According to LAK on r2SCAN geometries, an In atom (bonded to 5 O; to 6 O without the defect; 2.35 Å from the defect) at an O vacancy holding one H (charge +1; as H on metal; the missing O was bonded to 1 In, 2 Ga and 1 Zn; nearest metals Ga at 1.9 Å, Zn at 2.1 Å, In at 2.3 Å, Ga at 2.5 Å and Ga at 2.9 Å) in non-crystalline InGaZnO₄ (remark: such values missed their lab check, which had only other elements; a learned potential made the glass) has a quadrupole coupling C_Q of ¹¹⁵In of 325 MHz.